Calculated properties

| formula | system | method | remark | pair binding energy (neutral defects, isolated defects minus complex) [eV] |
|---|---|---|---|---|
| monoclinic HfO<sub>2</sub> | complex of Al replacing Hf and Ba replacing Hf | DFT-HSE06 | the host may rearrange around Al_Hf–Ba_Hf(0); the host may rearrange around Ba_Hf(0) | 2.05 |